Simulation summary

When Ni(CH3N(CH2)CH2CH2N(CH3)CH3) adsorbed on Al-terminated Ni2Al3(10-11) is calculated with RPBE//rev-vdW-DF2 (remark: the same calculation in rev-vdW-DF2 missed its lab check), the formation energy relative to Ni(s), CH4(g), NH3(g) and H2(g) is 6.61 eV.
When an O atom (bonded to 4 Zn; 3.34 Å from the defect) at an O vacancy holding one H (charge +1; as H on metal; the missing O was bonded to 4 Zn; nearest metals Zn at 1.7 Å, Zn at 2.0 Å, Zn at 2.2 Å, Zn at 2.7 Å and Zn at 3.2 Å) in amorphous Ga-Zn mixed oxide with a molar Ga-to-Zn ratio of 1:2 is calculated with r2SCAN (remark: such values missed their lab check; a learned potential made the glass), the ¹⁷O quadrupolar coupling constant C_Q is -2.69 MHz and the η (EFG) is 0.40.